| formula | system | method | remark | ¹¹⁵In NMR quadrupolar coupling parameter C_Q [MHz] | asymmetry parameter η of the electric field gradient tensor |
|---|---|---|---|---|---|
| amorphous InGaZnO4 (cooled at 270 K/ps) | In atom (with a share of the trapped electrons; neighbours O at 2.05, 2.13, 2.26 and 2.32 Å; nearest metal In at 2.76 Å; 2.5 Å from the defect) at interstitial H (charge -1; as a hydroxyl; nearest metals In at 2.5 Å, In at 2.5 Å, In at 2.8 Å, Zn at 2.8 Å and In at 3.0 Å) | HSE06 on r2SCAN geometries | such values missed their lab check, which had only other elements; a learned potential made the glass; metals trap two of the electrons, and in HSE06 such forms are almost never as stable as charge +1 | 286 | 0.83 |